DFT results

## orthorhombic S3SnSr (Pnma), substitutional N on the S site, 4c site (0.47, 0.25, 0.1)
r2SCAN with HSE06 band edges results
unpaired electrons (charge +1): 0.00
unpaired electrons (charge 0): 1
unpaired electrons (charge -1): 0.00

## monoclinic O3W (P21/c), interstitial Fe
r2SCAN with HSE06 band edges results
remark: further charges may be stable
unpaired electrons (charge +4): 4
unpaired electrons (charge +3): 5
unpaired electrons (charge +2): 4
unpaired electrons (charge +1): 3

## tetragonal As4SiSnZn2 (I-4), Si vacancy
r2SCAN with HSE06 band edges results
unpaired electrons (charge 0): 0.00
unpaired electrons (charge -2): 0.00
unpaired electrons (charge -3): 1

## orthorhombic BaN2Si (Cmce), N vacancy, 8f site, fractional coordinates 0, 0.1, 0.42
r2SCAN with HSE06 band edges results
unpaired electrons (charge +3): 0.00
unpaired electrons (charge +2): 1
unpaired electrons (charge +1): 0.00
unpaired electrons (charge 0): 1
unpaired electrons (charge -1): 0.00